Calculated properties

Task: estimate the r2SCAN result for Ti on Hf's site next to Y on Hf's site in HfSiO4 (space group I41/amd) (charge -1, atom: Y with 8 O at 2.22 to 2.41 Å, part of the defect).
Answer: ground-state Bader charge of Y 2.29 e

Q: What does r2SCAN give for vacancy-assisted yttrium migration in Mo2C (dimolybdenum carbide) (space group Pbcn, No. 60) (Mo-site substitution plus Mo vacancy, a < c < b cell convention)?
A: The Bader atomic charge of yttrium in the transition-state configuration is 1.59 e, the μ(Y) at the transition state is 0 μ_B, the saddle-point relaxation volume is 6.1 Å³ and the shortest Y-C interatomic distance at the saddle point is 2.27 Å.

Q: What does r2SCAN give for Y_i in amorphous Ta50N32O18 (relaxed from the largest voids, site-averaged) (remark: a learned potential made the glass)?
A: The q_Bader(Y) at the energy minimum is 2.13 e, the Bader volume of Y at its equilibrium site is 13.0 Å³, the magnetic moment on Y at its relaxed site is 0 μ_B and the shortest Y–X distance (X = any atom), relaxed geometry is 2.20 Å.

Task: estimate the r²SCAN+rVV10 result for single Y atom on freestanding 1T-TiS2 monolayer with one S vacancy in the top S layer (adsorption site on approach from below).
Answer: Bader charge of Y 1.88 e, nearest-neighbour Y–S distance 2.46 Å and nearest-neighbour Y–Ti distance 3.54 Å